According to VASP (HSE06 single points, Freysoldt), vacancy (CN = 4 site) neighboring Sc (HfO<sub>2</sub> host, Δμ(O) = −2.6 eV) has an E<sub>rel</sub> (first electron) of 1.26 eV and an optical ionization energy of the first trapped electron of 3.36 eV.